Computed values

PBEsol on HSE06 geometries predicts that the Ca-F pair (Ca_Ga–F_N) in alpha-GaN (charge 0, spin 1/2, about C1 symmetry, nucleus: N with 4 Ga at 1.93 to 1.95 Å, 4.84 Å from the atom with the most spin) (remark: this charge is never the stable one) has an a_iso(¹⁴N) of 6.35 MHz, a nitrogen-14 anisotropic hyperfine parameter (A∥ − a)/2 of 0.57 MHz, a CQ(¹⁴N) of -0.16 MHz and a site spin magnetisation (Voronoi-cell integration) of 0.013 electrons.

DD-PBE0 on HSE06 geometries predicts that interstitial N next to interstitial N in wurtzite AlN in P63mc (charge +1, spin 1/2, about C1 symmetry, nucleus: N with 2 N at 1.34 to 1.40 Å and 2 Al at 1.81 to 2.28 Å, part of the defect and with the most spin) has an a_iso(¹⁴N) of 21.3 MHz, a nitrogen-14 anisotropic hyperfine parameter (A∥ − a)/2 of 26.1 MHz, a CQ(¹⁴N) of 4.19 MHz and a site spin magnetisation (Voronoi-cell integration) of 0.428 electrons.

r²SCAN on HSE06 geometries predicts that Be on B's site next to C on B's site in h-BN in P63/mmc (at the measured lattice, charge -1, spin 1/2, about Cs symmetry, nucleus: N with 1 C at 1.40 Å and 2 B at 1.44 to 1.46 Å, 1.4 Å from the atom with the most spin) (remark: in a test radical the isotropic part was over 25% off the all-electron value) has an a_iso(¹⁴N) of -5.66 MHz and a nitrogen-14 anisotropic hyperfine parameter (A∥ − a)/2 of 0.56 MHz.

PBEsol on HSE06 geometries gives the N-N pair (N_O–N_O) in rutile SnO₂ (charge -1, spin 1/2, about Cs symmetry, nucleus: N with 3 Sn at 2.01 to 2.02 Å, part of the defect, 3.32 Å from the atom with the most spin) an a_iso(¹⁴N) of 6.24 MHz, a nitrogen-14 anisotropic hyperfine parameter (A∥ − a)/2 of 9.00 MHz, a CQ(¹⁴N) of -2.01 MHz and a site spin magnetisation (Voronoi-cell integration) of 0.196 electrons.

DD-PBE0 on HSE06 geometries gives a Rh interstitial in β-Si₃N₄ (charge 0, spin 1/2, about C1 symmetry, nucleus: N with 3 Si at 1.75 to 1.76 Å and 1 Rh at 2.41 Å, 2.41 Å from the atom with the most spin) an a_iso(¹⁴N) of 17.4 MHz, a nitrogen-14 anisotropic hyperfine parameter (A∥ − a)/2 of 3.23 MHz, a CQ(¹⁴N) of -1.57 MHz and a site spin magnetisation (Voronoi-cell integration) of 0.059 electrons.

hybrid DFT (HSE06) gives the N-O pair (N_O–O_N) in sinoite (Si₂N₂O) (charge -1, spin 1/2, about C1 symmetry, nucleus: N with 3 Si at 1.72 to 1.75 Å, 1.75 Å from the atom with the most spin, the lower in isotropic coupling's size of 2 such) (remark: this charge is never the stable one) an a_iso(¹⁴N) of 24.5 MHz, a nitrogen-14 anisotropic hyperfine parameter (A∥ − a)/2 of 2.81 MHz, a CQ(¹⁴N) of -2.15 MHz, a η_EFG of 0.20, a site spin magnetisation (Voronoi-cell integration) of 0.059 electrons and a PAW-sphere s spin population of the atom of 0.008 electrons.

r²SCAN on HSE06 geometries predicts that the N-N pair (N_O–N_O) in B1 MgO (charge -1, spin 1/2, about D2h symmetry, nucleus: N with 6 Mg at 2.09 to 2.12 Å, part of the defect and with the most spin, mean of 2 alike) (remark: in a test radical the isotropic part was over 25% off the all-electron value) has an a_iso(¹⁴N) of 27.4 MHz and a nitrogen-14 anisotropic hyperfine parameter (A∥ − a)/2 of 21.4 MHz.